## CaPtAl, (100) slab, about 7 Å thick
DFT-LDA results
calculated VBM–CBM gap: 0.00 eV

## KCuS(001) surface (Pnma), 12.4 Å film
r2SCAN meta-GGA results
surface energy: 0.38 J/m^2

## WCo₃Ni₄ (I4/mmm), neutral Hᵢ defect, 32-atom cell
r2SCAN meta-GGA results
DOS near EF (about ±0.4 eV): 0.781 states/eV per atom
spin polarisation near the Fermi level: -42.21 %
net spin magnetic moment per cell: 24.87 μ_B
max. atomic spin moment ms: 2.086 μ_B

## MoN (P63/mmc), O substituting for N, 25% O
DFT (PBEsol) results
DOS near EF (about ±0.4 eV): 0.572 states/eV per atom

## Y2Rh3GaGe4 (P-4m2), Cd substituting for Ga, 1 in 4
PET-OMat-S (machine-learned potential) results
ΔE_sub: 0.48 eV

## hafnium dodecaboride (Fm-3m), Ga(B) defect, 2.08% Ga
r2SCAN meta-GGA results
DOS near EF (about ±0.4 eV): 0.112 states/eV per atom

## La₂Pt₄CuSi₃ (C222), In(Si) defect (5-fold site), 1 in 9
rev-vdW-DF2 results
DOS near EF (about ±0.4 eV): 0.497 states/eV per atom

## AuAg8 (I4/mmm)
DFT (PBEsol) results
DOS near EF (about ±0.2 eV): 0.250 states/eV per atom